Calculated properties

Task: estimate the GW (G₀W₀@r2SCAN) result for Ag2CaO4 in I41/a.
Answer: calculated electronic band gap 2.26 eV